Q: What does DFT (LDA) give for Zn4InAlO7 (space group P63/mmc)?
A: The average electron effective mass is 0.23 m_e.

Task: estimate the SCAN result for Ta2MoO8 (space group Cmm2) (remark: doubtful).
Answer: average electron effective mass 3.22 m_e

Task: estimate the r2SCAN+rVV10 result for B2PAs (space group I-42d).
Answer: harmonic average of the effective mass of holes over crystal directions 0.248 m_e

Q: What does SevenNet-l3i5 (machine-learned potential) give for MgZn2Te3 (space group I-4m2)?
A: The volume is 31 A^3/atom.

Q: What does r2SCAN+SOC give for Sn2GeSi5 (space group Imm2)?
A: The E_form is 0.1 eV atom⁻¹.

Task: estimate the DFT (r2SCAN) result for MgYRh2Sn2 (space group P-3m1).
Answer: volume 20 A^3/atom

Q: What does EAM (force field) give for γ-TiAl (space group P4/mmm)?
A: The volume is 17 A^3/atom.

Q: What does TM give for Nb4GaC2As (space group P-6m2) (at 3 GPa)?
A: The density of states N(E) averaged over approximately EF ± 0.2 eV is 0.350 states/eV per atom.

Task: estimate the optB86b-vdW result for Ir5NiCu4 (space group P3m1) (remark: doubtful: it includes the strain energy of another functional's geometry).
Answer: E_form 0.1 eV atom⁻¹

Q: What does DFT-PBEsol give for Gd2C (space group R-3m)?
A: The unit cell dimension a is 3.589 angstrom, the c-axis lattice parameter is 18.29 angstrom, the crystal density is 7.974 g/cm3, the average nearest-neighbor distance ⟨dNN⟩ is 2.468 angstrom, the shortest C–neighbor distance in the first coordination shell is 2.468 angstrom and the longest C bond length in the first coordination shell is 2.468 angstrom.

Task: estimate the MACE-MPA-0 (machine-learned potential) result for Gd2MnIr4As3 (space group P-4m2).
Answer: bulk elastic modulus 151 GPa

Task: estimate the DD-r2SCANH result for LaTaO4 (space group Pbca) (+1.2% biaxial strain in the (001) plane).
Answer: computed minimum direct energy gap 5.001 eV

Q: What does hybrid DFT (HSE06) give for Ag2ZnO4 (space group Fd-3m) (remark: doubtful: a missing or small moment may come from starting with too little spin, or none)?
A: The computed band gap is 0.0 eV.

Q: What does DFT-PBEsol give for Ta4FeIr3 (space group I4/mmm)?
A: The lowest zone-center optical phonon frequency (negative if imaginary) is 91.69 cm-1.

Task: estimate the sX-LDA result for GeBiSbSe4 (space group Pm) (Pm order with 67% unlike pairs).
Answer: computed band gap 0.3 eV

Q: What does hybrid DFT (HSE06) give for 9R-BaGeO3?
A: The computed band gap is 3.8 eV.

Q: What does hybrid DFT (HSE06) give for Au8Zn2Sn (space group C2/m)?
A: The volume is 18 A^3/atom.

Q: What does r2SCAN+D3(BJ) give for ZrTeSe4 (space group C2/m)?
A: The bulk elastic modulus is 32 GPa.

Task: estimate the DFT-PBEsol result for Dy2CuGa (space group P4/mmm) (-0.75% uniaxial strain along [001]) (remark: not the ground state).
Answer: volume 21 A^3/atom

Task: estimate the vdW-DF result for Cu3Au-type PtCu3 (+2% biaxial strain in the (110) plane, other dimensions held) (remark: doubtful).
Answer: mean magnitude of the group velocity on the Fermi surface 6.010 10⁵ m/s

Task: estimate the DFT-PBEsol result for MnFeCoNi9 (space group P4mm).
Answer: computed band gap 0.0 eV

Q: What does hybrid DFT (HSE06) give for BaMg2La (space group Fm-3m) (remark: doubtful: it includes the strain energy of another functional's geometry)?
A: The E_form is 0.0 eV atom⁻¹.

Q: What does rev-vdW-DF2 give for PbC2O4 (space group C2/c) (+1.6% biaxial strain in the (010) plane) (remark: doubtful)?
A: The average electron effective mass is 3.14 m_e.

Task: estimate the DFT-PBEsol result for WHfSiGe3 (space group C2).
Answer: volume 16 A^3/atom